r2SCAN meta-GGA gives W as a dilute alloying solute in Ti$_4$BN$_2$ (Cmcm, No. 63) a heat of solution of W of 0.58 eV, a heat of solution of W at saturation of 0.60 eV and a change of volume by one atom of W of -1.0 Å³.